DFT results

Q: What does DFT (r2SCAN) give for MgHg3Se4 (C2/m, no. 12)?
A: The formation energy from the elements is -0.4 eV per atom.

Task: estimate the DFT (PBEsol) result for La2HfO2 (I4/mmm).
Answer: formation energy from the elements -1.7 eV per atom

Task: estimate the DFT (r2SCAN) result for MgMn2HgSTe3 (Pm) (remark: not the ground state).
Answer: formation energy from the elements -0.6 eV per atom

Q: What does DFT (PBEsol) give for CdMg5SSe5 (P3m1, no. 156)?
A: The formation energy from the elements is -1.1 eV per atom.

Task: estimate the vdW-DF3-opt1 result for Li3MgRu4Zn4 (Cm, no. 8).
Answer: formation energy from the elements 0.0 eV per atom

Q: What does DFT (r2SCAN) give for NaRhSe2 (R-3m, no. 166)?
A: The formation energy from the elements is -0.8 eV per atom.

Task: estimate the DFT-LDA result for PtV2Te6 (C2/m) (remark: doubtful: it includes the strain energy of another functional's geometry).
Answer: formation energy from the elements -0.3 eV per atom

Q: What does rVV10 give for C3H7SbO2 (P-1, no. 2)?
A: The formation energy from the elements is -0.3 eV per atom.

Task: estimate the hybrid DFT (HSE06) result for PtPd2Al (Fmmm, no. 69) (remark: doubtful: it includes the strain energy of another functional's geometry).
Answer: formation energy from the elements -0.8 eV per atom

Task: estimate the RPA@r2SCAN result for In2AlBN4 (P-6m2, no. 187).
Answer: formation energy from the elements 0.3 eV per atom

Q: What does DFT (r2SCAN) give for GaBNAs (Pmm2, no. 25)?
A: The formation energy from the elements is -0.1 eV per atom.

Q: What does PET-MAD-S 1.6 (machine-learned potential) give for Ag7Al3 (C2/m)?
A: The formation energy from the elements is 0.0 eV per atom.

Task: estimate the DFT (r2SCAN) result for CaMg2Hg3O6 (C2/m, no. 12).
Answer: formation energy from the elements -1.8 eV per atom

Task: estimate the DFT (r2SCAN) result for Li2Sn3SiTe6 (C2/m, no. 12).
Answer: formation energy from the elements -0.4 eV per atom

Q: What does SevenNet-l3i5+D3(BJ) (machine-learned potential) give for Bi2TeI (R-3m, no. 166)?
A: The formation energy from the elements is -0.4 eV per atom.

Q: What does PET-OMAD-S (machine-learned potential) give for In4AsSb3 (I-42m, no. 121)?
A: The formation energy from the elements is -0.1 eV per atom.

Q: What does DFT (PBEsol) give for Hf4Zn2Sn5 (P2/m, no. 10)?
A: The formation energy from the elements is -0.2 eV per atom.

Q: What does PET-OMat-S (machine-learned potential) give for AgTlS2 (R-3m)?
A: The formation energy from the elements is -0.1 eV per atom.

Task: estimate the DFT (PBEsol) result for LuNi6Se8 (Fm-3m, no. 225).
Answer: formation energy from the elements -0.3 eV per atom

Q: What does DFT (r2SCAN) give for SrVF6 (R-3m, no. 166)?
A: The formation energy from the elements is -3.6 eV per atom.

Task: estimate the DFT (r2SCAN) result for V2Ti3Hf2N7 (R3m, no. 160).
Answer: formation energy from the elements -1.7 eV per atom

Task: estimate the mBEEF result for Rb4IrO4 (C2/m, no. 12) (remark: doubtful: it includes the strain energy of another functional's geometry).
Answer: formation energy from the elements -1.3 eV per atom

Q: What does PET-OMAD-S (machine-learned potential) give for Ta2Ti2S6TeSe (Cm, no. 8)?
A: The formation energy from the elements is -1.1 eV per atom.

Q: What does RPA@r2SCAN give for BaSrW2O8 (I-4, no. 82)?
A: The formation energy from the elements is -2.8 eV per atom.